Simulation summary

* GdYPt2Bi2 (R3m), Sr substituting for Y, 1 in 4: PBEsol lattice parameter along the a axis 4.738 Å, c-axis lattice parameter 23.22 Å, average distance from the impurity site to the 4 nearest atoms 3.011 Å, volumetric strain based on volume per atom 1.588 %